PBEsol predicts that Cd2Zn2S3Se (space group R3m) has a lowest zone-center optical phonon frequency (negative if imaginary) of 35.03 cm⁻¹.
MACE-MPA-0 (machine-learned potential) gives Ga4 Mg3 Zn1 (space group #71) a lowest zone-center optical phonon frequency (negative if imaginary) of 29.48 cm⁻¹.
SevenNet-0+D3(BJ) (machine-learned potential) gives TlAu3O6 (space group C2/m) a lowest zone-center optical phonon frequency (negative if imaginary) of 15.40 cm⁻¹.
PBEsol predicts that Rh5Co (space group P-3m1) has a lowest zone-center optical phonon frequency (negative if imaginary) of 75.66 cm⁻¹.
MACE-MPA-0+D3(BJ) (machine-learned potential) gives Ga6 Se1 Te5 (space group #8) a lowest zone-center optical phonon frequency (negative if imaginary) of 37.98 cm⁻¹.
PET-OMat-S (machine-learned potential) gives BaCaLa (space group P4/nmm) a lowest zone-center optical phonon frequency (negative if imaginary) of 30.08 cm⁻¹.
MACE-MPA-0 (machine-learned potential) predicts that Ag1 Au1 K2 O4 (space group #38) has a lowest zone-center optical phonon frequency (negative if imaginary) of 82.26 cm⁻¹.
PBEsol predicts that Mg3 Ru2 Y4 (space group #10) has a lowest zone-center optical phonon frequency (negative if imaginary) of 71.07 cm⁻¹.
Stillinger-Weber (force field) predicts that Hg3 Te5 Zn2 (space group #160) has a lowest zone-center optical phonon frequency (negative if imaginary) of 21.92 cm⁻¹.
SevenNet-0 (machine-learned potential) predicts that Al1 Ba2 Pt2 (space group #166) has a lowest zone-center optical phonon frequency (negative if imaginary) of 43.65 cm⁻¹.
PBEsol gives Al1 As1 Se1 Zn1 (space group #160) a lowest zone-center optical phonon frequency (negative if imaginary) of 61.39 cm⁻¹, a mean clamped-ion dielectric constant of 8.456 and a static refractive index n(0) averaged over directions of 2.908.
PET-MAD-S 1.6 (machine-learned potential) gives Au1 Pt3 Zn2 (space group #123) a lowest zone-center optical phonon frequency (negative if imaginary) of 54.31 cm⁻¹.
PBEsol gives Sc3 Se2 Si1 (space group #15) a lowest zone-center optical phonon frequency (negative if imaginary) of 105.8 cm⁻¹.
PET-MAD-S 1.6 (machine-learned potential) predicts that Bi2 Sb1 Te1 (space group #166) (remark: doubtful: it relaxed to a cell whose proportions differ from the given one's by over 8%) has a lowest zone-center optical phonon frequency (negative if imaginary) of 38.07 cm⁻¹.
PET-MAD-S 1.6 (machine-learned potential) gives Al1 Mo5 Nb6 (space group #71) a lowest zone-center optical phonon frequency (negative if imaginary) of 129.6 cm⁻¹.
MACE-MPA-0 (machine-learned potential) predicts that Nb1 O6 Sn1 Ta1 (space group #8) has a lowest zone-center optical phonon frequency (negative if imaginary) of -44.98 cm⁻¹.